First-principles data

## ordered Ta0.5Nb0.5Si2 (space group P6_222, no. 180)
r2SCAN+rVV10 results
volume: 14 Å^3/atom

## HgBeTe2 (space group P4_2/m, no. 84)
r2SCAN+rVV10 results
volume: 32 Å^3/atom

## LaGaTe2 (space group P2_1/m, no. 11)
r²SCAN results
volume: 30 Å^3/atom

## AgIn(SO4)2 (space group C2/m, no. 12)
r2SCANh results
volume: 14 Å^3/atom

## HfOS (hafnium oxysulfide) (space group P2_13, no. 198)
r²SCAN results
volume: 15 Å^3/atom

## Be2B2O5 (space group Cmc2_1, no. 36)
HSE06 results
volume: 7 Å^3/atom

## Li2SbF5 (space group Cm, no. 8)
r²SCAN results
volume: 14 Å^3/atom

## K3Al12O4N10 (space group P-42m)
r²SCAN results
volume: 16 Å^3/atom

## CsNbTe3 (space group C222_1, no. 20)
r2SCAN+rVV10 results
volume: 35 Å^3/atom

## Sr2GaV2O9 (space group P2_1/m, no. 11)
r2SCAN+U results
volume: 13 Å^3/atom

## CsBiTe2 (space group P6_3/mmc, no. 194)
r2SCAN+rVV10 results
volume: 40 Å^3/atom

## SnSi2O6 (space group C2/c, no. 15)
r²SCAN results
volume: 12 Å^3/atom

## Na2Sr4Zn5Si5 (space group R3m)
r2SCAN+rVV10 results
volume: 23 Å^3/atom

## SiAs2O5 (space group Cmc2_1, no. 36)
HSEsol results
volume: 17 Å^3/atom

## SrNi3In2 (space group P6/mmm, no. 191)
r²SCAN results
volume: 18 Å^3/atom

## AgBeAlTe3 (space group Cc, no. 9)
r2SCAN+rVV10 results
volume: 27 Å^3/atom

## MoB2O6 (space group Pmn2_1, no. 31)
r²SCAN results
volume: 12 Å^3/atom

## Mo3Ru (space group Pm-3n, no. 223)
r²SCAN results
volume: 15 Å^3/atom

## Ta7WGe16 (space group P222)
r²SCAN results
volume: 16 Å^3/atom

## LaPdGa (space group Pnma, no. 62)
r²SCAN results
volume: 22 Å^3/atom

## Cs2HfO3 (space group P6_3/mcm, no. 193)
HSE06 results
volume: 19 Å^3/atom

## ordered Mg0.5Zn4.5InTe6 (space group R3m, no. 160)
r²SCAN results
volume: 30 Å^3/atom

## TiNb4S9 (space group P6_3/mmc, no. 194)
LDA results
volume: 18 Å^3/atom

## Nb12Al5SiC6 (space group P-62m, no. 189)
r²SCAN results
volume: 14 Å^3/atom